At the LAK on r2SCAN geometries level, a Ga atom (bonded to 4 O; 3.66 Å from the defect) at an O vacancy (charge 0; the missing O was bonded to 1 Ga and 2 Zn; nearest metals Zn at 1.8 Å, Zn at 2.4 Å, Ga at 3.5 Å, Zn at 3.6 Å and Zn at 3.6 Å) in amorphous InGaZnO4 (a-InGaZnO4) (remark: such values missed their lab check; a learned potential made the glass; it may ionize in a larger cell; includes a lasting rearrangement of the glass) shows a ⁷¹Ga QCC (C_Q) of -7.4 MHz.